We ran r²SCAN+rVV10 on a capacitor at V = 0 (film: wurtzite Ga<sub>0.67</sub>Sc<sub>0.33</sub>N (0001), both electrodes: TaC (111) with Ta termination) (8 cation planes thick, ordered alloy with zigzag chains of the rarer cation, rock-salt TaC strained to fit the film, abrupt single-domain model, planes counted from the interface that the polarization points away from) (remark: not checked against measurements) and found that its mean cation Bader charge in cation plane 7 is 1.68 e and its mean cation Bader charge in cation plane 8 is 1.09 e.